We ran DFT-PBEsol on the L12 Al3Sc(111) / 7 atomic planes of Ti-terminated rock-salt TiN(111) / L12 Al3Sc(111) junction (listed from the bottom up, matched at 1:4:1 surface cells, strained by up to 2.3%, close-packed rows parallel, the two leads aligned) (remark: the same calculation in r2SCAN missed its lab check; an idealized interface) and found that its W_ad (TiN/upper Al3Sc) is 4.03 J/m2.

When the reaction O-H* + Hf(NMe2)4 → O-Hf(NMe2)3* + HNMe2 (Hf(NMe2)4 = tetrakis(dimethylamido)hafnium) at a full inhibitor layer of 1,2,4-triazole (bound by triazole + OH* → C2H2N3* + H2O; 3.4 per nm²) on amorphous SiO2 surface with an OH density of 4.1 nm⁻² (1.45 nm² surface unit cell) is calculated with rev-vdW-DF2//r2SCAN+rVV10 (remark: not checked against measurements; a higher saddle may lie on the way; an unconfirmed saddle; one patch of a glass that a learned potential made; the slab has a lower form), the transition-state level, with the zero of energy at the separated reactants is 0.16 eV and the activation barrier from the adsorbed state is 1.03 eV.

We ran ωB97M-V//ωB97X-D3(BJ) on gaseous AlMe(CF3) (name: methyl(trifluoromethyl)aluminium) (remark: not checked against measurements) and found that its ionization energy without geometry relaxation is 7.99 eV, its AIE (cation rearranges) is 5.71 eV, its E(neutral) − E(anion) with both at the neutral equilibrium geometry is 1.35 eV, its electron affinity E(optimized neutral) − E(optimized anion) is 1.78 eV and its VDE of the anion is 2.08 eV.

We ran r2SCAN + a Boltzmann size-effect model on orthorhombic TaPd2 (Immm, #71) ((101)-oriented single crystal, current in the (101) plane at 90° to [010], completely diffuse boundary scattering at the surfaces) (remark: not checked against measurements; its bulk resistivity comes from a calculation that missed its lab check) and found that its 295 K resistivity of a 5 nm-thick film is 48.9 micro-ohm cm, its 295 K resistivity of a 10 nm-thick film is 38.7 micro-ohm cm and its 295 K resistivity of a 20 nm-thick film is 33.4 micro-ohm cm.

When gaseous AlF2(NCMe) (name: (acetonitrile)difluoroaluminium) is calculated with ωB97M-V//ωB97X-D3(BJ) (remark: not checked against measurements), the IP_ad is 5.67 eV.

When a Mg substitutional (Mg_Pt) in Pt is calculated with RPBE (remark: the same calculation in PBEsol missed its lab check), the isotropic elastic dipole (positive for lattice expansion) is -0.3 eV.

We ran HSE06 on r2SCAN+rVV10 geometries on a 180° ferroelectric domain wall lying in the (21-30) plane of wurtzite AlN (IDB* structure, kink-kink separation 2.5 cells, kink-mediated wall motion using the existing kinks, ε_biax = +3% (⊥ polar axis)) (remark: not checked against measurements) and found that its DW energy is 241.9 mJ/m² and its Peierls energy barrier for one-step translation of the whole domain wall is 143.2 mJ/m².

We ran RPBE on the jump of one solute Mn atom into a neighboring Ag vacancy in Ag (Fm-3m) (2.9 Å jump with fractional vector 0, 0.5, 0.5) (remark: not checked against measurements) and found that its forward hop barrier is 0.51 eV.

When CH* → C* + H* on Ni(111) is calculated with rev-vdW-DF2, the C-H separation at the saddle point for the dissociating bond is 1.73 angstrom, the transition-state imaginary-mode wavenumber with immobile slab atoms, sign dropped is 822 cm^-1, the net adsorbate charge at the transition state from Bader analysis is -0.49 e and the zero-point energy correction to the forward activation energy is -0.13 eV.

We ran r2SCAN+rVV10//rev-vdW-DF2 on WHOCl3* + H* → WOCl3* + H2* on W(110) (remark: this method puts whole depositions too far uphill) and found that its reaction energy relative to isolated adsorbed species, without coadsorbate interactions is 0.46 eV.

When orthorhombic TiOsGe (Ima2, #46) (at the r2SCAN equilibrium geometry, lattice constants ordered c < a < b) is calculated with LAK + Boltzmann transport with a constant relaxation time (remark: the same calculation in r2SCAN missed its lab check on Hall coefficients for a constant mean free path; the mean Hall coefficient's sign depends on the scattering that is assumed; so anisotropic that a polycrystal's value can lie far from the mean), the normal Hall coefficient at 295 K (low field along a, negative for n-type conduction) is -10.4 ×10⁻¹⁰ m³/C, the ordinary R_H (B ∥ b, B → 0, 295 K) is 5.53 ×10⁻¹⁰ m³/C, the normal Hall coefficient at 295 K in a weak magnetic field parallel to c (negative for n-type conduction) is -0.769 ×10⁻¹⁰ m³/C and the ordinary R_H at 295 K (low-field limit, directional average, negative if electron-like) is -1.87 ×10⁻¹⁰ m³/C.

When a Zn atom (bonded to 4 O; 2.78 Å from the defect) at an O vacancy holding two H (charge 0; as two H on metals; the missing O was bonded to 2 In, 1 Ga and 1 Zn; nearest metals Ga at 1.7 Å, Zn at 2.0 Å, In at 2.2 Å, In at 2.6 Å and Zn at 3.3 Å) in amorphous InGaZnO4 (cooled at 3 K/ps) is calculated with DFT-r2SCAN (remark: such values missed their lab check; a learned potential made the glass), the ⁶⁷Zn quadrupole coupling C_Q (eQV_zz/h) is -16.1 MHz and the electric field gradient asymmetry parameter is 0.14.